First-principles data

When Ti$_{2}$TaS$_{6}$ (space group P-31m) is calculated with r2SCAN+rVV10, the colour CIELAB (L*) is 70, the colour CIELAB (a*) is -6, the colour CIELAB (b*) is 16 and the colour CIELAB (C*) is 17. When Ni$_{2}$ZnAl$_{2}$ (space group P-3m1) is calculated with r2SCAN meta-GGA, the colour CIELAB (L*) is 75, the colour CIELAB (a*) is 0.00, the colour CIELAB (b*) is 6 and the colour CIELAB (C*) is 6. We ran r2SCAN meta-GGA on SrCrIn$_{5}$ (space group P4/mmm) and found that its colour CIELAB (L*) is 86, its colour CIELAB (a*) is 0.00, its colour CIELAB (b*) is -1 and its colour CIELAB (C*) is 1. We ran r2SCAN+rVV10 on NbNi2Te2Se (space group P21/m) and found that its colour CIELAB (L*) is 72, its colour CIELAB (a*) is -1, its colour CIELAB (b*) is -2 and its colour CIELAB (C*) is 2. When Ba4Ge2Bi5 (space group P2/m) is calculated with r2SCAN+rVV10, the colour CIELAB (L*) is 74, the colour CIELAB (a*) is -2, the colour CIELAB (b*) is -2 and the colour CIELAB (C*) is 3. We ran r2SCAN meta-GGA on Ba$_{2}$Mg$_{7}$ (space group R-3m) and found that its colour CIELAB (L*) is 86, its colour CIELAB (a*) is 0.00, its colour CIELAB (b*) is 2 and its colour CIELAB (C*) is 2. When LaTaSn (space group P4/nmm) is calculated with r2SCAN meta-GGA, the colour CIELAB (L*) is 76, the colour CIELAB (a*) is -1, the colour CIELAB (b*) is 3 and the colour CIELAB (C*) is 3. When Eu3Ta2N6 (space group I4/mmm) is calculated with r2SCAN meta-GGA, the colour CIELAB (L*) is 60, the colour CIELAB (a*) is -2, the colour CIELAB (b*) is 3 and the colour CIELAB (C*) is 4. When LaYSbTe (space group R3m) is calculated with r2SCAN+rVV10, the colour CIELAB (L*) is 62, the colour CIELAB (a*) is -4, the colour CIELAB (b*) is -5 and the colour CIELAB (C*) is 7. We ran r2SCAN meta-GGA on Ba2AuGa4Ge3 (space group P-4m2) and found that its colour CIELAB (L*) is 79, its colour CIELAB (a*) is 2, its colour CIELAB (b*) is -2 and its colour CIELAB (C*) is 3. When Rh$_{2}$Ga$_{5}$ (space group C2/c) is calculated with r2SCAN meta-GGA, the colour CIELAB (L*) is 79, the colour CIELAB (a*) is 2, the colour CIELAB (b*) is 2 and the colour CIELAB (C*) is 2. We ran r2SCAN meta-GGA on YNi$_{2}$Rh$_{3}$ (space group P6/mmm) and found that its colour CIELAB (L*) is 86, its colour CIELAB (a*) is 0.00, its colour CIELAB (b*) is 2 and its colour CIELAB (C*) is 2. We ran r2SCAN meta-GGA on Sc$_{4}$Ni$_{2}$Cu$_{3}$ (space group P-3m1) and found that its colour CIELAB (L*) is 76, its colour CIELAB (a*) is 1, its colour CIELAB (b*) is 7 and its colour CIELAB (C*) is 7. When SrCa$_{2}$LaCu (space group P4/mmm) is calculated with r2SCAN meta-GGA, the colour CIELAB (L*) is 84, the colour CIELAB (a*) is -6, the colour CIELAB (b*) is 9 and the colour CIELAB (C*) is 10. We ran r2SCAN meta-GGA on Rh$_{2}$GeP (space group Pmc2$_{1}$) and found that its colour CIELAB (L*) is 76, its colour CIELAB (a*) is -2, its colour CIELAB (b*) is 2 and its colour CIELAB (C*) is 2. We ran r2SCAN meta-GGA on Ti2Nb3Al3 (space group Pmmm) and found that its colour CIELAB (L*) is 79, its colour CIELAB (a*) is 1, its colour CIELAB (b*) is 1 and its colour CIELAB (C*) is 2. We ran r2SCAN meta-GGA on Mg2Al (space group Cmcm) and found that its colour CIELAB (L*) is 95, its colour CIELAB (a*) is 0.00, its colour CIELAB (b*) is 0.00 and its colour CIELAB (C*) is 0.00. We ran r2SCAN meta-GGA on V$_{2}$FeNi$_{9}$ (space group P4/mmm) and found that its colour CIELAB (L*) is 86, its colour CIELAB (a*) is 0.00, its colour CIELAB (b*) is 0.00 and its colour CIELAB (C*) is 0.00. We ran r2SCAN meta-GGA on Y$_{4}$AgZn$_{3}$ (space group R-3m) and found that its colour CIELAB (L*) is 74, its colour CIELAB (a*) is 0.00, its colour CIELAB (b*) is 2 and its colour CIELAB (C*) is 2. When Ti2MoSi6 (space group C222) is calculated with r2SCAN meta-GGA, the colour CIELAB (L*) is 75, the colour CIELAB (a*) is -4, the colour CIELAB (b*) is 0.00 and the colour CIELAB (C*) is 4. We ran r2SCAN meta-GGA on Pd$_{5}$CuAs (space group P4/mmm) and found that its colour CIELAB (L*) is 79, its colour CIELAB (a*) is 0.00, its colour CIELAB (b*) is -1 and its colour CIELAB (C*) is 1. When RuRh$_{2}$Pd$_{2}$ (space group P-3m1) is calculated with r2SCAN meta-GGA, the colour CIELAB (L*) is 91, the colour CIELAB (a*) is 1, the colour CIELAB (b*) is 2 and the colour CIELAB (C*) is 2. When Ca$_{4}$In$_{3}$Ga (space group P4/mmm) is calculated with r2SCAN meta-GGA, the colour CIELAB (L*) is 82, the colour CIELAB (a*) is 9, the colour CIELAB (b*) is 5 and the colour CIELAB (C*) is 10. When SmCuPb (space group P63mc) is calculated with r2SCAN meta-GGA, the colour CIELAB (L*) is 79, the colour CIELAB (a*) is 0.00, the colour CIELAB (b*) is 8 and the colour CIELAB (C*) is 8.